Computed values

Task: estimate the HISS result for Al on Si's site near the interface of nitrided SiO2 on the polar faces of 4H-SiC (3.1 Å into the 4H-SiC from interface 1, the Si face, (0001), of 4H-SiC against nitrided SiO2) (remark: one site in one model; the same calculation in HSE06 missed its lab check).
Answer: transition level above valence band of 4H-SiC (0/-1) 0.26 eV